DFT results

BaAu2ZnIn (100) (I-4m2, no. 119) (9.0 Å thick) was studied in vdW-DF3-opt2, where its work function φ equals 3.52 eV. A Cl dopant on a S site (Cl_S) in LaAuS2 (Pnnm, no. 58) (1 of 16 replaced) was studied in WC (remark: doubtful: it includes the strain energy of another functional's geometry), where its substitution energy equals 0.42 eV. Within PBEsol+SOC, a (0001) film of CoNi2 (about 12 Å thick ({111} on the underlying cubic axes), with Fe for the outermost Ni) is found to have a density of states N(E) averaged over approximately EF ± 0.2 eV of 1.459 states/eV per atom, a maximum atom-resolved spin moment of 2.345 μB and a max. abs. orbital moment on a single atom of 0.079 μB. The neutral Au vacancy (V_Au) in ZrAuGa2 (P4/mmm, no. 123) (32-atom supercell, referenced to the pure elements) was studied in r2SCAN meta-GGA, where its energy of formation equals 1.40 eV. A Pt dopant on a Ga site (Pt_Ga) in D019 Fe3Ga (1 of 6 replaced) was studied in HISS, where its density of states N(E) averaged over approximately EF ± 0.4 eV equals 0.298 states/eV per atom, its DOS spin polarization near EF equals -34.80 %, its total spin magnetic moment of the cell equals 51.39 μB and its maximum atom-resolved spin moment equals 3.090 μB. Within HSE06+D3(BJ), Ti2Mo3S10 (Cm) (remark: doubtful: it includes the strain energy of another functional's geometry) is found to have an E_form of -1.16 eV/atom. Within HSE06 hybrid DFT, an Au dopant on an In site (Au_In) (site 1 of 2) in monoclinic InVO4 (C2/m, no. 12) (1 of 4 replaced) is found to have a substitution energy of 6.12 eV. ZrTiSi2 (100) (Pmn2_1, no. 31) (5.6 Å thick) was studied in DFT (PBEsol), where its density of states N(E) averaged over approximately EF ± 0.2 eV equals 0.556 states/eV per atom.